Simulation summary

Within DFT (r2SCAN), Ta2NiSi2 (No. 12) is found to have a volume of 14.0 Å³/atom.
Within DFT (r2SCAN), the (111) surface of Fe6Ga2B (Fm-3m) (slab: large) is found to have an adsorption energy of N by r2SCAN of -0.35 eV, an adsorption energy of O by r2SCAN of -0.96 eV and an adsorption energy of N less that of O by r2SCAN of 0.611 eV.
KCuF4 (No. 140) was studied in r2SCAN+U, where its elongation of the equilibrium shape equals 1.334, its flatness of the equilibrium shape equals 1, its share of the equilibrium shape on its main form of face equals 41 %, its mean surface energy of the equilibrium shape equals 0.26 J/m², its formation energy of a 5 nm particle equals -2.071 eV per atom and its sphericity of the equilibrium shape equals 0.92.
The (132) surface of SrTi7Ta8C16 (P-1) was studied in DFT (PBEsol), where its work function equals 3.53 eV.
La16Al13 (No. 189) was studied in DFT (r2SCAN), where its formation energy equals -0.42 eV/atom.
Y3Au4Al7 (132) (No. 71) was studied in DFT (r2SCAN), where its work function equals 3.97 eV.
Within DFT (r2SCAN), WMo (Fd-3m) is found to have a volume of 15.8 Å³/atom.
Within DFT (r2SCAN), V_C^{×} in ScNb4C4 (No. 12) is found to have a change of the net moment by a vacancy of 0.00 μB.
Measurements on ZnSiO3 (C2/c) find a formation enthalpy of -1262 kJ/mol, or -2.616 eV/atom (monoclinic, 298 K). Within r2SCAN+rVV10, clinopyroxene zinc metasilicate is found to have a formation energy of -2.50 eV/atom.
RbAgSn3 (No. 107) (element: Sn) was studied in r2SCAN+rVV10, calibrated, where its isomer shift of ¹¹⁹Sn equals 2.38 mm/s.
Pd4Au4In (No. 139) was studied in DFT (r2SCAN), where its elongation of the equilibrium shape equals 1.08, its flatness of the equilibrium shape equals 1, its share of the equilibrium shape on its main form of face equals 59 %, its mean surface energy of the equilibrium shape equals 1.191 J/m², its formation energy of a 5 nm particle equals -0.105 eV per atom and its sphericity of the equilibrium shape equals 0.93.
Within DFT (r2SCAN), SrPtIn4 (112) (No. 63) (remark: on (112), next to In and Sr) is found to have a barrier to splitting gaseous N2 in r2SCAN of 2.70 eV.
hexagonal zirconium ruthenium phosphide was studied in DFT (r2SCAN), where its bulk modulus equals 223 GPa.
HoMn6Ge6 (20-21) (No. 191) was studied in DFT (r2SCAN), where its surface energy equals 1.44 J/m2.
Sm8HfPd7Sb16 (No. 119) was studied in DFT (r2SCAN) (remark: 4f moments left out), where its magnetic moment equals 0.00 μB/atom.
Within DFT (r2SCAN), Sr4GeN4 (No. 15) is found to have a density of 4.87 g/cm³, an energy above competing phases of 24 meV/atom and a cohesive energy of 4.12 eV/atom.
Within DFT (r2SCAN), YAuTe2 (No. 113) is found to have a formation energy of -1.03 eV/atom.
Within an optimally tuned hybrid (PBE-based, with a spin-orbit correction), ZnIn2SnO6 (No. 73) is found to have a computed excess of the least direct gap over the band gap, by the optimally tuned hybrid of 0.00 eV.
Within DFT (r2SCAN), Li2LaGe2 (No. 139) is found to have a density of 4.81 g/cm³, an energy above competing phases of 8 meV/atom, a cohesive energy of 3.65 eV/atom and a states at Fermi level of 0.27 per eV per atom.
In the lab, Tl2O3 (Ia-3) shows a density of 9.65 g/cm³ (288 to 298 K, brown form) and a cohesive energy of 3.12 eV per atom (heats of formation). thallium sesquioxide (Tl2O3) (No. 206) was studied in DFT (r2SCAN), where its density equals 10.18 g/cm³, its cohesive energy equals 3.32 eV/atom and its states at Fermi level equals 0.048 per eV per atom.
Within r2SCAN+rVV10, RuB26N27 (No. 8) is found to have a formation energy of -1.28 eV/atom.
CoIrBe2 (110) (No. 225) was studied in DFT (r2SCAN), where its work function equals 4.91 eV.
Hg7In32TcSe24 (111) (No. 1) was studied in r2SCAN+rVV10 (remark: perhaps lowered by a distortion), where its surface energy equals 0.47 J/m2.
Within DFT (r2SCAN), Lu2CoRu3 (No. 166) is found to have a density of 11.98 g/cm³, an energy above competing phases of 16 meV/atom, a cohesive energy of 5.72 eV/atom and a states at Fermi level of 0.65 per eV per atom.